Calculated properties

According to r2SCAN meta-GGA, Zr<sub>2</sub>AuGa<sub>3</sub> [Cm, No. 8] has a V<sub>zz</sub>(Au) of 14.1 ×10²¹ V/m², an electric field gradient asymmetry η at the gold nucleus of 0.39, a modulus of the gold nuclear quadrupole coupling e²Qq/h of 186 MHz and a maximum gold nuclear quadrupole resonance (NQR) frequency of 95.5 MHz.
According to r2SCAN meta-GGA, Rh5AuZn6 [Immm] has a V<sub>zz</sub>(Au) of -4.58 ×10²¹ V/m², an electric field gradient asymmetry η at the gold nucleus of 0.67, a modulus of the gold nuclear quadrupole coupling e²Qq/h of 60.6 MHz and a maximum gold nuclear quadrupole resonance (NQR) frequency of 32.4 MHz.
At the r2SCAN meta-GGA level, Y2Rh2Au [P4/mbm] shows a V<sub>zz</sub>(Au) of 35.2 ×10²¹ V/m² and an electric field gradient asymmetry η at the gold nucleus of 0.00.
At the r2SCAN meta-GGA level, Cu2PtGa [Pmmn] shows a V<sub>zz</sub>(Pt) of -10.1 ×10²¹ V/m² and an electric field gradient asymmetry η at the platinum nucleus of 0.42.
At the r2SCAN meta-GGA level, La<sub>8</sub>CoNi<sub>2</sub>Ir [P2/m, No. 10] shows a V<sub>zz</sub>(Ir) of 25.1 ×10²¹ V/m², an electric field gradient asymmetry η at the iridium nucleus of 0.71, a modulus of the iridium nuclear quadrupole coupling e²Qq/h of 495 MHz and a maximum iridium nuclear quadrupole resonance (NQR) frequency of 267 MHz.
At the r2SCAN meta-GGA level, La<sub>2</sub>Ag<sub>3</sub>AuZn<sub>4</sub> [P-4m2, No. 115] shows a V<sub>zz</sub>(Au) of 8.65 ×10²¹ V/m² and an electric field gradient asymmetry η at the gold nucleus of 0.00.
According to r2SCAN meta-GGA, Pd<sub>2</sub>AgAu<sub>3</sub>In<sub>3</sub> [P-62m, No. 189] has a V<sub>zz</sub>(Au) of 3.40 ×10²¹ V/m², an electric field gradient asymmetry η at the gold nucleus of 0.35, a modulus of the gold nuclear quadrupole coupling e²Qq/h of 45.0 MHz and a maximum gold nuclear quadrupole resonance (NQR) frequency of 23.0 MHz.
According to r2SCAN meta-GGA, SrMgIr [Pnma, No. 62] has a V<sub>zz</sub>(Ir) of -11.4 ×10²¹ V/m², an electric field gradient asymmetry η at the iridium nucleus of 0.12, a modulus of the iridium nuclear quadrupole coupling e²Qq/h of 225 MHz and a maximum iridium nuclear quadrupole resonance (NQR) frequency of 113 MHz.
At the r2SCAN meta-GGA level, La<sub>3</sub>PdPt<sub>2</sub>Pb<sub>3</sub> [P-62m, No. 189] shows a V<sub>zz</sub>(Pd) of -0.30 ×10²¹ V/m².
At the r²SCAN+rVV10 level, Ba<sub>8</sub>Pt<sub>3</sub>Cu [R-3m, No. 166] shows a V<sub>zz</sub>(Pt) of -4.62 ×10²¹ V/m² and an electric field gradient asymmetry η at the platinum nucleus of 0.56.
At the r2SCAN meta-GGA level, Ir<sub>2</sub>CrAl [I4/mmm, No. 139] shows a V<sub>zz</sub>(Ir) of 17.7 ×10²¹ V/m², an electric field gradient asymmetry η at the iridium nucleus of 0.01, a modulus of the iridium nuclear quadrupole coupling e²Qq/h of 350 MHz and a maximum iridium nuclear quadrupole resonance (NQR) frequency of 175 MHz.
According to r2SCAN meta-GGA, RbAu<sub>2</sub>Pb<sub>2</sub> [C2/m, No. 12] has a V<sub>zz</sub>(Au) of 29.9 ×10²¹ V/m² and an electric field gradient asymmetry η at the gold nucleus of 0.25.